Calculated properties

[PBEsol+D3(BJ)] KNa2P in Pmmn, (100) surface, 19.6 Å film (remark: doubtful: it includes the strain energy of another functional's geometry): surface energy = 0.7 J/m²